Simulation summary

DFT-HSE06 run on Al5Cu3NiCo (space group P4mm), (110) face, 4.1 Å slab finished: calculated band gap = 0.00 eV
DFT-r2SCAN run on Sn2Ge3C (space group P3m1), (11-20) face, 7.9 Å slab (remark: doubtful: the gap is so narrow that the bands may be crossed or inverted) finished: calculated band gap = 0.13 eV
DFT-HSE06 run on CdAuCs2O (space group P2_1/m), (010) face, 7.3 Å slab finished: calculated band gap = 0.00 eV
DFT-HSE06 run on Al5Zn2Ba (space group Immm), (100) face, 4.2 Å slab finished: calculated band gap = 0.00 eV
DFT-PBEsol run on SnMoTi (space group I4/mmm), (110) face, 4.4 Å slab finished: calculated band gap = 0.00 eV
HISS run on YAlC (space group Cmcm), (110) surface, 6.5 Å film finished: calculated band gap = 0.00 eV
DFT-HSE06 run on Rb2TeSe2 (space group Cmc2_1), (110) face, 19.0 Å slab finished: calculated band gap = 1.78 eV
DFT-HSE06 run on BiSbTe2O7 (space group C2) finished: calculated band gap = 3.68 eV